Calculated properties

Ga4AlAsSb4 (R3m, rhombohedral) by TPSS (remark: doubtful: it includes the strain energy of another functional's geometry) => formation energy from the elements -0.15 eV per atom
β-strontium cyanamide by MN12-SX => computed bandgap energy 3.58 eV